At the DFT-LDA level, B1 Ga1 Ti1 in P-6m2, #187 (-0.5% equibiaxial strain in (0001)) shows a theoretical E_gap of 0.00 eV.